| Formula | Symmetry | Case | Method | Remark | Result |
|---|---|---|---|---|---|
| rhombohedral Pd$_{3}$Cu$_{2}$In$_{2}$ | R$\bar{3}$m | (0001)-plane biaxial strain: +0.5% | HSE06 hybrid DFT | - | DOS within ~0.2 eV of E$_{F}$ 0.289 states/eV per atom; strain energy 0.599 meV atom⁻¹; average in-plane stress (tensile positive) 1.249 GPa |
| tetragonal Pd$_{3}$Ni$_{5}$ | P4/mmm | - | PET-OMat-S (machine-learned potential) | - | elastic stiffness constant C$_{44}$ 107.8 GPa; Hill-averaged Poisson ratio 0.330; polycrystalline longitudinal sound velocity 5.220 km/s; aggregate shear-wave velocity V$_{S}$ 2.628 km/s; θ$_{D}$ from the mean sound velocity 377.2 K |
| tetragonal C3A | I4/mmm | - | WC | - | calculated E$_{gap}$ 2.49 eV |
| hexagonal elemental manganese | P6$_{3}$/mmc | pressurized to 5 GPa | r2SCAN meta-GGA | - | change in cell volume -1.565 % |
| trigonal CrCdO$_{6}$I | P$\bar{3}$1c | - | PET-OMat-S (machine-learned potential) | - | bulk modulus B 107 GPa |
| Sn4S3Te | Cmmm | at 2 GPa | DFT (PBEsol) | - | average volume per atom 24.5 Å³ per atom |
| tetragonal BaCeFe$_{2}$O$_{6}$ | P4/mmm | - | SevenNet-l3i5 (machine-learned potential) | - | elastic stiffness constant C$_{44}$ 73.76 GPa; Hill-averaged Poisson ratio 0.279; polycrystalline longitudinal sound velocity 5.928 km/s; aggregate shear-wave velocity V$_{S}$ 3.283 km/s; θ$_{D}$ from the mean sound velocity 469.2 K |
| Ge3Si | P21/m | -1% biaxial strain in the (001) plane | r2SCAN meta-GGA | - | cell length a 6.460 Å; b 3.913 Å; c 6.863 Å; crystal density 4.709 g/cc; mean nearest-neighbour distance 2.398 Å; shortest Si–X distance (X in the first shell) 2.368 Å |
| cubic MoMnFeZn | F$\bar{4}$3m | (001)-plane biaxial strain: -1.5% | DFT (PBEsol) | - | M$_{orb}$ for the most magnetic atomic species 0.021 μB; strain energy 4.391 meV atom⁻¹; average in-plane stress (tensile positive) -3.732 GPa |
| Rh8Ni | I4/mmm | - | SevenNet-l3i5 (machine-learned potential) | - | formation energy per atom 0.02 eV/atom |
| Co5AgAl6 | Cmmm | - | r2SCAN meta-GGA | - | formation energy per atom -0.43 eV/atom |
| orthorhombic Ir$_{2}$Ni | Cmcm | - | BLYP | - | DOS within ~0.2 eV of E$_{F}$ 1.184 states/eV per atom |
| tetragonal TiNi$_{6}$Ge | P4/mmm | - | WC | - | formation energy per atom -0.41 eV/atom |
| tetragonal Mn$_{5}$Si$_{2}$Al | I4/mmm | lattice fixed to that of Mn$_{5}$Ga$_{2}$Al | rVV10 | - | net spin moment 1.03 μB per atom |
| orthorhombic VOBr$_{3}$ | Aem2 | - | DD-RSH-CAM | - | calculated E$_{gap}$ 4.49 eV |
| monoclinic ordered HfSSe$_{0.5}$Te$_{0.5}$ | Cm | 50% unlike-species pairs, Cm ordering | HSE06 hybrid DFT | doubtful: it includes the strain energy of another functional's geometry | relative energy taking the Pm atomic ordering with 60% unlike-species pairs as zero -11.49 meV atom⁻¹ |